Simulation summary

At the rev-vdW-DF2//r2SCAN+rVV10 level, the reaction Mo(CO)6 → Mo(CO)5* + CO* at a full inhibitor layer of 3-hexyne (bound by hexyne → C6H9* + ½ H2; 3.3 per nm²) on clean (110) surface of molybdenum (1.54 nm² surface unit cell) (remark: not checked against measurements; an unconfirmed saddle) shows a saddle-point energy relative to the isolated reactants of 1.64 eV, an activation barrier from the adsorbed state of 2.02 eV and a transition-state destabilization by the inhibitor (positive if raised), inhibited minus uninhibited surface at their respective best sites of 6.26 eV.
According to transition-state theory on rev-vdW-DF2//r2SCAN+rVV10, the reaction Hf(NMe2)4 → C8H23HfN4* + H* (by C-H scission; Hf(NMe2)4 = tetrakis(dimethylamido)hafnium) at a full inhibitor layer of octylphosphonic acid (bound by OctPO3H2 → PC8H18O3* + ½ H2; 5.4 per nm²), less one molecule per cell, on clean (110) surface of tungsten (surface cell area 1.48 nm², p = 10 Pa) (remark: not checked against measurements; from a constrained structure, not a true saddle; the final products' energy is unknown; the inhibitors move aside, over an unknown barrier; the reference layer relaxed to a lower form; with estimated vibrations) has a log₁₀ of the net reaction rate per surface site (s⁻¹) at 150 °C, side reactions ignored of -82.9, a log₁₀ of the net reaction rate per surface site (s⁻¹) at 250 °C, side reactions ignored of -68.4 and a log₁₀ of the net reaction rate per surface site (s⁻¹) at 350 °C, side reactions ignored of -58.5.
At the transition-state theory on optB88-vdW//r2SCAN+rVV10 level, trimethylgallium adsorbed on a full inhibitor layer of aniline (bound by aniline + OH* → C6H6N* + H2O; 4.2 per nm²) on amorphous HfO₂ with 6.7×10¹⁴ OH/cm² (surface cell area 1.19 nm², p = 10 Pa) (remark: not checked against measurements; one patch of a glass that a learned potential made; with estimated vibrations) shows a log10 of the equilibrium fractional coverage of the molecular (non-dissociated) precursor state at 250 °C, ignoring its reactions of -6.7.
At the rev-vdW-DF2//r2SCAN+rVV10 level, the reaction [C9H15N2]* + Hf(NMe2)4 → NMe2* + [C9H15N2]Hf(NMe2)3* (Hf(NMe2)4 = tetrakis(dimethylamido)hafnium) at a full inhibitor layer of 1,3-diisopropylimidazol-2-ylidene (bound by IiPr → C9H15N2* + ½ H2; 1.9 per nm²) on clean (0001) surface of ruthenium (1.57 nm² surface unit cell) (remark: not checked against measurements; from a constrained structure, not a true saddle) shows a saddle-point energy relative to the isolated reactants of 3.73 eV and an activation barrier from the adsorbed state of 4.37 eV.
According to transition-state theory on optB88-vdW//r2SCAN+rVV10, H2 adsorbed on a-Al₂O₃/O-Co(CO)₂* with 7.2 OH nm⁻², formed via O-H* + CoCp(CO)2 → O-Co(CO)₂* + CpH (surface cell area 1.11 nm², p = 10 Pa) (remark: not checked against measurements; one patch of a glass that a learned potential made; the slab has a lower form) has a log10 of the equilibrium fractional coverage of the molecular (non-dissociated) precursor state at 250 °C, ignoring its reactions of -8.1.
According to HSE06-D3(BJ)//r2SCAN+rVV10, the reaction N-H* + Mo(PhEt)2 → N-Mo(PhEt)(PhEt·H)* (Mo(PhEt)2 = bis(ethylbenzene)molybdenum) on Si₃N₄ (amorphous, 4.3 F and 4.3 NH per nm² of surface) (1.16 nm² surface unit cell) (remark: not checked against measurements; a structure isn't fully relaxed; its edge-sharing tetrahedra may be unusually reactive; one patch of a glass that a learned potential made; the slab has a lower form) has a ΔEr for forming the adsorbed products from the non-interacting reactants of 0.20 eV.
At the r2SCAN+rVV10 level, the reaction Ru(C5H5)(CO)2* + H2 → RuH(C5H5)(CO)2* + H* (with that H on an atom that held the fragment) on amorphous TiO2 with 4.1 OH per nm², carrying the product of O-H* + RuCpEt(CO)2 → O-Ru(C5H5)(CO)2* + C2H6 (1.46 nm² cell) (remark: a product has no bond to the surface, and might desorb; one patch of a glass that a learned potential made; other bonds change too) shows a H–O bond length of the newly formed bond in the product of 0.97 angstrom and a Ru–H bond length of the newly formed bond in the product of 1.60 angstrom.
According to transition-state theory on rev-vdW-DF2//r2SCAN+rVV10, the reaction [C2H3O2]* + Ru(PhEt)(Et-chd) → [C2H3O2]Ru(PhEt)* + Et-chd (Ru(PhEt)(Et-chd) = (1-ethyl-1,4-cyclohexadiene)(ethylbenzene)ruthenium) at a full inhibitor layer of acetic acid (bound by AcOH → C2H3O2* + ½ H2; 6.7 per nm²), less one molecule per cell, on clean (111) surface of copper (surface cell area 1.48 nm², p = 10 Pa) (remark: not checked against measurements; from a constrained structure, not a true saddle; the products lie above the transition state; with estimated vibrations) has an Arrhenius activation energy at 250 °C, relative to the adsorbed state of 1.50 eV, a decadic logarithm of the rate coefficient in s⁻¹ for reaction out of the adsorbed state at 250 °C of 1.4 and a log10 γ (γ = reaction probability per collision) at 250 °C of -16.1.
At the r2SCAN+rVV10 level, the reaction Mo(cht)(CO)3 → C10H7MoO3* + H* (by C-H scission, on the surface's metal atoms; Mo(cht)(CO)3 = tricarbonyl(cycloheptatriene)molybdenum) at a full inhibitor layer of pyridine (bound by pyridine → C5H4N* + ½ H2; 4.5 per nm²) on clean TiN (100) facet (1.78 nm² surface unit cell) (remark: not checked against measurements; a higher saddle may lie on the way; its electronic state is in doubt) shows an activation barrier from the adsorbed state of 3.12 eV.
According to transition-state theory on optB88-vdW//r2SCAN+rVV10, the reaction Ru(chd)(CO)3 → Ru(chd)(CO)2* + CO* (Ru(chd)(CO)3 = tricarbonyl(1,3-cyclohexadiene)ruthenium) on clean (111) surface of platinum (surface cell area 1.07 nm², p = 10 Pa) (remark: r2SCAN+rVV10 missed its lab check on sticking probabilities; a higher saddle may lie on the way; an unconfirmed saddle; from a constrained structure, not a true saddle; its electronic state is in doubt; the adsorbed molecule has a nearly broken bond) has an Arrhenius activation energy at 250 °C, relative to the adsorbed state of 0.12 eV and a decadic logarithm of the rate coefficient in s⁻¹ for reaction out of the adsorbed state at 250 °C of 11.7.
At the transition-state theory on ωB97M-V//r2SCAN+rVV10 level, the reaction O-H* + Ru(tmm)(CO)3 → O-Ru(CO)3(tmm·H)* (Ru(tmm)(CO)3 = tricarbonyl(trimethylenemethane)ruthenium) at a full inhibitor layer of phenylphosphonic acid (bound by PhPO3H2 + OH* → PC6H6O3* + H2O; 3.4 per nm²) on amorphous SiO2 with 4.1 OH per nm² (1.45 nm² cell, gas at 10 Pa) (remark: not checked against measurements; a surface atom is drawn up, over an unknown barrier; from a constrained structure, not a true saddle; one patch of a glass that a learned potential made; the final products' energy is unknown; the slab has a lower form; with estimated vibrations) shows a log₁₀ of the net reaction rate per surface site (s⁻¹) at 150 °C, side reactions ignored of -49.5, a log₁₀ of the net reaction rate per surface site (s⁻¹) at 250 °C, side reactions ignored of -40.4 and a log₁₀ of the net reaction rate per surface site (s⁻¹) at 350 °C, side reactions ignored of -34.1.
According to rev-vdW-DF2//r2SCAN+rVV10, the reaction [C2H5O]* + MoCl5 → Cl* + [C2H5O]MoCl4 at a full inhibitor layer of ethanol (bound by EtOH → C2H5O* + H*; 5.1 per nm²) on clean C54-TiSi₂(001) (1.57 nm² surface unit cell) (remark: not checked against measurements; an unconfirmed saddle; the adsorbed precursor is ionized, so this holds only at about one per cell; the slab has a lower form) has an activation barrier from the adsorbed state of 0.81 eV.
At the transition-state theory on r2SCAN+rVV10 level, the reaction O-H* + Ru(acac)3 → O-Ru(acac)2* + Hacac (Ru(acac)3 = tris(acetylacetonato)ruthenium) on hydroxylated monoclinic ZrO2(-111), with 4.5 bridging OH per nm² (1.33 nm² cell, gas at 10 Pa) (remark: this method missed its lab check on sticking probabilities; a lower, reacted state exists; crowded by its periodic images) shows an Arrhenius activation energy at 250 °C, relative to the adsorbed state of 0.82 eV, a log10 A (s⁻¹), reaction from the adsorbed state, 250 °C of 12.4, a decadic logarithm of the rate coefficient in s⁻¹ for reaction out of the adsorbed state at 250 °C of 4.5, a common logarithm of the rate coefficient for the reverse process (per second) at 250 °C of 4.3 and a log10 γ (γ = reaction probability per collision) at 250 °C of -4.1.
At the r2SCAN+rVV10 level, the reaction RuEt(CO)2* + H2 → RuH(CO)2* + C2H6 on wurtzite CoO(0001) with 5.7 bridging OH per nm² (a model of cobalt's native oxide), carrying the product of O-H* + RuCpEt(CO)2 → O-RuEt(CO)2* + CpH (1.40 nm² surface unit cell) shows an atoms-in-molecules (AIM) charge of the reacting Ru atom at the transition state of 1.08 e and an atoms-in-molecules (AIM) charge of the reacting C atom at the transition state of -0.22 e.
According to rev-vdW-DF2//r2SCAN+rVV10, the reaction Si-H* + SiH3Cl → Si-Cl* + SiH4 on Si0.5Ge0.5(100)-(2×1), with one H on each dimer atom (1.22 nm² cell) (remark: r2SCAN+rVV10 missed its lab check on barriers; one random arrangement of the alloy) has an activation barrier from the adsorbed state of 1.56 eV and a saddle-point energy relative to the isolated reactants of 1.29 eV.
At the r2SCAN+rVV10 level, MoCl5 adsorbed on a-Si₂N₂O (NH₂: 1.7 nm⁻², OH: 3.4 nm⁻², NH: 3.4 nm⁻²) (1.18 nm² surface unit cell) (remark: includes a surface proton's move; one patch of a glass that a learned potential made; the slab has a lower form) shows a harmonic adsorption entropy at 250 °C and 1 bar of -205 J/(mol K).
According to r2SCAN+rVV10, the reaction Si-H* + Mo(NtBu)2(NMe2)2 → Si-Mo(NtBu)2(NMe2)* + HNMe2 (Mo(NtBu)2(NMe2)2 = bis(tert-butylimido)bis(dimethylamido)molybdenum) on H/Si(100)-(2×1) at one H per dimer atom (2.36 nm² surface unit cell) (remark: this method missed its lab check on barriers; a higher saddle may lie on the way) has an activation barrier from the adsorbed state of 0.55 eV and a saddle-point energy relative to the isolated reactants of -0.13 eV.
According to transition-state theory on rev-vdW-DF2//r2SCAN+rVV10, H2O adsorbed on a full inhibitor layer of butylphosphonic acid (bound by BuPO3H2 → PC4H10O3* + ½ H2; 5.2 per nm²) on uncovered cubic TaN(100) in a distorted form (surface cell area 1.54 nm², p = 10 Pa) (remark: r2SCAN+rVV10 missed its lab check on layers' densities and losses; the ideal slab's distortion is peculiar to this cell; the reference surface relaxed to a lower form) has a log10 of the equilibrium fractional coverage of the molecular (non-dissociated) precursor state at 250 °C, ignoring its reactions of -8.3.
At the transition-state theory on rev-vdW-DF2//r2SCAN+rVV10 level, H2 adsorbed on Cu2O(100) with 5.6 bridging OH per nm² (a model of copper's native oxide), carrying the product of Ru(C6H6)(chd) → C12H13Ru* + H* (by C-H scission, and then H2O leaves to the gas, taking the surface's OH with it) (surface cell area 1.43 nm², p = 10 Pa) (remark: not checked against measurements; the precursor's own reaction is doubtful) shows a log10 of the equilibrium fractional coverage of the molecular (non-dissociated) precursor state at 250 °C, ignoring its reactions of -8.0.
According to transition-state theory on r2SCAN+rVV10, HfCl4 adsorbed on a full inhibitor layer of aniline (bound by aniline → aniline*; 1.3 per nm²) on clean (111) surface of iridium (surface cell area 1.59 nm², p = 10 Pa) (remark: not checked against measurements; with estimated vibrations) has a log10 of the equilibrium fractional coverage of the molecular (non-dissociated) precursor state at 250 °C, ignoring its reactions of 0.0.
According to r2SCAN+rVV10, the reaction MoO2Cl2 → MoOCl2* + O* at a full inhibitor layer of aniline (bound by aniline → C6H6N* + ½ H2; 3.0 per nm²) on clean (111) surface of rhodium (0.99 nm² surface unit cell) (remark: not checked against measurements; an unconfirmed saddle; r2SCAN+rVV10's magnetism here may be an artefact) has a saddle-point energy relative to the isolated reactants of 0.34 eV, an activation barrier from the adsorbed state of 1.43 eV and a transition-state destabilization by the inhibitor (positive if raised), inhibited minus uninhibited surface at their respective best sites of 1.97 eV.